Simulation summary

optB88-vdW run on Ti-Ta-Al compound TiTaAl2 [C2/m, #12], Pb_{Al} (next to 4 Al, 5 Ta and 3 Ti), substitution level 1/18 (remark: doubtful: it includes the strain energy of another functional's geometry) finished: substitutional energy = 2.35 eV
DFT (PBE) run on lanthanum ruthenium cadmium boride LaRu2Cd2B [P4/mmm, #123], Ag_{Ru}, substitution level 1/8 (remark: doubtful: it includes the strain energy of another functional's geometry) finished: substitutional energy = 0.33 eV
r2SCAN meta-GGA run on MnCoB4 [Pmm2], Al substituting for Co, 1 in 4 (remark: doubtful: it includes the strain energy of another functional's geometry) finished: substitutional energy = 1.56 eV
r2SCAN+rVV10 run on Cu3TeS3Cl [R3m], Se substituting for Cl, under +0.8% of biaxial strain in the (0001) plane, 1 in 4 (remark: doubtful: it includes the strain energy of another functional's geometry) finished: substitutional energy = 1.69 eV
DFT (PBEsol) run on B2 AlIr [Pm-3m, #221], Si_{Al}, substitution level 1/16 finished: substitutional energy = 1.33 eV
DFT (PBEsol) run on Si [P-1, #2], P_{Si} (site 2 of 4), substitution level 1/32 (remark: doubtful: it includes the strain energy of another functional's geometry) finished: substitutional energy = 0.45 eV
DFT-LDA run on ordered Ge0.5Si0.5C [P-6m2, #187], Ga_{Ge}, substitution level 1/9 (remark: doubtful: it includes the strain energy of another functional's geometry) finished: substitutional energy = 1.23 eV
r2SCAN meta-GGA run on YScTa2O8 [P2], Hf substituting for Sc, 1 in 4 (remark: doubtful) finished: substitutional energy = 1.83 eV
DFT (PBEsol) run on ordered Ge0.25Si0.75 [Pmm2, #25], In_{Si} (site 2 of 3), biaxially strained by +1% in the (100) plane ({110} in cubic notation), substituted fraction 1/24 (remark: doubtful) finished: substitutional energy = 1.06 eV
rev-vdW-DF2 run on Pb3S2Se [I4/mmm, #139], I_{S}, substitution level 1/10 finished: substitutional energy = 0.52 eV
DFT (PBE) run on zirconium iron palladium silicide ZrFePdSi2 [I-4m2, #119], W_{Zr}, substitution level 1/5 finished: substitutional energy = 3.65 eV
PET-OMat-S (machine-learned potential) run on TiHf2CN2 [P3m1, #156], S_{C}, substitution level 1/4 finished: substitutional energy = 0.48 eV